amorphous HfO2 between TiN(001) electrodes with 5.2 more O per nm², Ti atom (bonded to 5 N at 2.00 to 2.13 Å and 1 F at 2.17 Å; bonded to the added F; 4.1 Å into the electrode from the electrode's outer plane) at interstitial F (2.3 Å into the electrode from the electrode's outer plane) in a stack / PBEsol ΔSCF on r2SCAN geometries (remark: atoms' shifts narrowly missed their lab check; one small model of the interface; the stack has a lower, rebuilt form; includes a wider rearrangement of the stack; atoms move off their sites; a lower structure may be missing) / ΔBE (Ti 2p, same atom, with defect minus without) -0.09 eV / initial-state component of the Ti 2p CLS vs. the same atom in the defect-free cell -0.07 eV / final-state contribution to the Ti 2p core-level shift relative to the same atom without the defect -0.02 eV
copper dialuminide (CuAl2) (space group I4/mcm, #140), antimony dopant on a copper site (Sb(Cu)) / r2SCAN meta-GGA / ΔV_rel, 192-site supercell 22.9 Å³ / nearest defect atom–Cu distance 2.49 angstrom